Computed values

Q: What does r2SCAN give for BaCoN3 in Cmcm?
A: The Drude plasma energy ħΩ_p is 2.00 eV, the v_F,rms is 3.52 ×10⁵ m/s, the λ × ρ_0 is 46.6 ×10⁻¹⁶ Ω m², the smallest principal plasma frequency is 0.21 eV, the maximum plasma frequency is 2.53 eV and the ρλ along the most favorable axis is 28.1 ×10⁻¹⁶ Ω m².

Task: estimate the r2SCAN result for tetragonal La2Rh5Cu2Sb in P4/mbm.
Answer: Drude plasma energy ħΩ_p 3.02 eV, v_F,rms 2.93 ×10⁵ m/s, λ × ρ_0 17.9 ×10⁻¹⁶ Ω m², smallest principal plasma frequency 2.63 eV, maximum plasma frequency 3.67 eV and ρλ along the most favorable axis 12.9 ×10⁻¹⁶ Ω m²

Task: estimate the r2SCAN result for NbFe4Au in F-43m.
Answer: Drude plasma energy ħΩ_p 3.50 eV, v_F,rms 2.63 ×10⁵ m/s, λ × ρ_0 12.4 ×10⁻¹⁶ Ω m² and transport spin polarization 23 %

Q: What does r2SCAN give for cubic Cu4AuBi in F-43m?
A: The Drude plasma energy ħΩ_p is 5.73 eV, the v_F,rms is 8.75 ×10⁵ m/s and the λ × ρ_0 is 14.1 ×10⁻¹⁶ Ω m².

Q: What does r2SCAN give for Zr3CoIr2Al3 in P-62m?
A: The Drude plasma energy ħΩ_p is 2.88 eV, the v_F,rms is 3.52 ×10⁵ m/s, the λ × ρ_0 is 24.3 ×10⁻¹⁶ Ω m², the smallest principal plasma frequency is 2.17 eV, the maximum plasma frequency is 3.94 eV and the ρλ along the most favorable axis is 16.3 ×10⁻¹⁶ Ω m².

Q: What does r2SCAN give for hexagonal TiZn15 in P-6m2?
A: The Drude plasma energy ħΩ_p is 4.73 eV, the v_F,rms is 6.67 ×10⁵ m/s, the λ × ρ_0 is 15.9 ×10⁻¹⁶ Ω m², the smallest principal plasma frequency is 3.75 eV, the maximum plasma frequency is 5.15 eV and the ρλ along the most favorable axis is 13.7 ×10⁻¹⁶ Ω m².

Q: What does r2SCAN give for monoclinic HfTiNb in C2/m?
A: The Drude plasma energy ħΩ_p is 3.97 eV, the v_F,rms is 3.11 ×10⁵ m/s, the λ × ρ_0 is 10.3 ×10⁻¹⁶ Ω m², the smallest principal plasma frequency is 3.07 eV, the maximum plasma frequency is 5.20 eV and the ρλ along the most favorable axis is 6.08 ×10⁻¹⁶ Ω m².

Q: What does r2SCAN give for YPd2Ga in P63/mmc?
A: The Drude plasma energy ħΩ_p is 5.21 eV, the v_F,rms is 6.00 ×10⁵ m/s, the λ × ρ_0 is 11.8 ×10⁻¹⁶ Ω m², the smallest principal plasma frequency is 4.22 eV, the maximum plasma frequency is 5.64 eV and the ρλ along the most favorable axis is 10.4 ×10⁻¹⁶ Ω m².

Q: What does r2SCAN give for orthorhombic V12FeGa3 in Pmmm?
A: The Drude plasma energy ħΩ_p is 2.53 eV, the v_F,rms is 1.75 ×10⁵ m/s, the λ × ρ_0 is 15.0 ×10⁻¹⁶ Ω m², the smallest principal plasma frequency is 2.34 eV, the maximum plasma frequency is 2.84 eV and the ρλ along the most favorable axis is 12.3 ×10⁻¹⁶ Ω m².

Task: estimate the r2SCAN result for orthorhombic Y3Sc2Al3 in Immm.
Answer: Drude plasma energy ħΩ_p 3.01 eV, v_F,rms 3.56 ×10⁵ m/s, λ × ρ_0 20.3 ×10⁻¹⁶ Ω m², smallest principal plasma frequency 2.27 eV, maximum plasma frequency 3.63 eV and ρλ along the most favorable axis 13.8 ×10⁻¹⁶ Ω m²

Task: estimate the r2SCAN result for Au6Zn2Ga in C2/m.
Answer: Drude plasma energy ħΩ_p 7.24 eV, v_F,rms 10.9 ×10⁵ m/s, λ × ρ_0 10.7 ×10⁻¹⁶ Ω m², smallest principal plasma frequency 6.95 eV, maximum plasma frequency 7.54 eV and ρλ along the most favorable axis 9.86 ×10⁻¹⁶ Ω m²

Q: What does r2SCAN give for hexagonal Ag6AuSn in P-6m2?
A: The Drude plasma energy ħΩ_p is 5.75 eV, the v_F,rms is 9.65 ×10⁵ m/s, the λ × ρ_0 is 14.9 ×10⁻¹⁶ Ω m², the smallest principal plasma frequency is 5.27 eV, the maximum plasma frequency is 6.61 eV and the ρλ along the most favorable axis is 11.6 ×10⁻¹⁶ Ω m².